Within HSE06 on r2SCAN+rVV10 geometries, B3 (zinc blende) Zn0.67Mg0.33O containing 8.33 at.% substitutional Li (cation-site basis) and 4.17% compensating V_O (O-site basis) (stress-free, one quasi-random Zn28Mg16Li4O46 cell) (remark: not checked against measurements) is found to have a valence-band maximum relative to that of the wurtzite phase, aligned at the anions of 0.09 eV and a CBM offset from the wurtzite phase with alignment at the anions of -0.14 eV.
(Ga, La) co-doped layered hexagonal AlN with 8.33% Ga and 8.33% La on the cation sites, layers held flat (stress-free, one quasi-random Al40Ga4La4N48 cell) was studied in HSE06 on r2SCAN+rVV10 geometries (remark: not checked against measurements), where its valence-band maximum relative to that of the wurtzite phase, aligned at the anions equals 0.32 eV and its CBM offset from the wurtzite phase with alignment at the anions equals 0.07 eV.